Computed values

Task: estimate the ωB97M-V//ωB97X-D3(BJ) result for the GaF2⁻ + OH channel of dissociative attachment to GaF2(OH) in the gas phase (remark: not checked against measurements).
Answer: thermochemical threshold energy at 0 K 1.24 eV

Task: estimate the r2SCAN-D4//ωB97X-D3(BJ) result for the gas-phase dissociative electron attachment e⁻ + SnH2(NMe2) → SnH2 + NMe2⁻ (remark: not checked against measurements).
Answer: thermochemical threshold energy at 0 K 1.22 eV

Task: estimate the r2SCAN-D4//ωB97X-D3(BJ) result for the gas-phase ion-pair formation e⁻ + SiMe2(iBu) → SiMe2⁻ + iBu⁺ (rearranged) + e⁻ (remark: not checked against measurements).
Answer: thermochemical threshold energy at 0 K 8.47 eV

Task: estimate the ωB97M-V//ωB97X-D3(BJ) result for the gas-phase ion-pair formation e⁻ + V(NEtMe)3 → V(NEtMe)2⁻ + NEtMe⁺ (rearranged) + e⁻ (remark: not checked against measurements).
Answer: thermochemical threshold energy at 0 K 7.96 eV

Task: estimate the CCSD(T)//ωB97X-D3(BJ) result for the gas-phase DEA reaction NiF(OH) + e⁻ → Ni(OH)⁻ + F (remark: not checked against measurements; a ground state's spin is unsure).
Answer: thermochemical threshold energy at 0 K 4.17 eV

Task: estimate the r2SCAN-D4//ωB97X-D3(BJ) result for the dissociative (e,2e) ionization of gas-phase TiF2(OH) to OH⁺ and neutral TiF2 (remark: not checked against measurements).
Answer: thermochemical threshold energy at 0 K 18.19 eV

Task: estimate the CCSD(T)//ωB97X-D3(BJ) result for the gas-phase dissociative electron attachment e⁻ + SiMe2(OH)2 → SiMe(OH)2 + CH3⁻ (remark: not checked against measurements).
Answer: thermochemical threshold energy at 0 K 4.01 eV

Q: What does ωB97M-V//ωB97X-D3(BJ) give for the gas-phase dissociative ionization e⁻ + Te(iPr)2 → Te(iPr) + iPr⁺ + 2 e⁻ (remark: not checked against measurements; a structure keeps a stray imaginary mode)?
A: The thermochemical threshold energy at 0 K is 9.26 eV.

Task: estimate the r2SCAN-D4//ωB97X-D3(BJ) result for the gas-phase electron-impact dissociative ionization e + Ni(CO)3(OH2) → Ni(CO)2(OH2)⁺ + CO + 2e (remark: not checked against measurements; the double hybrid and the other functionals disagree).
Answer: thermochemical threshold energy at 0 K 8.82 eV

Task: estimate the ωB97M-V//ωB97X-D3(BJ) result for the gas-phase dissociative electron attachment e⁻ + XeF → Xe + F⁻ (remark: not checked against measurements).
Answer: thermochemical threshold energy at 0 K -3.05 eV

Q: What does ωB97M-V//ωB97X-D3(BJ) give for the SH-loss channel giving rearranged [Nb(SH)3]⁻ in gas-phase DEA to Nb(SH)4 (remark: not checked against measurements)?
A: The thermochemical threshold energy at 0 K is 0.28 eV.

Task: estimate the PBE0-D3(BJ)//ωB97X-D3(BJ) result for the gas-phase ion-pair formation e⁻ + Ir(hfac)(C2H4) → Ir(C2H4)⁺ + hfac⁻ + e⁻ (hfac: hexafluoroacetylacetonato) (remark: not checked against measurements).
Answer: thermochemical threshold energy at 0 K 7.47 eV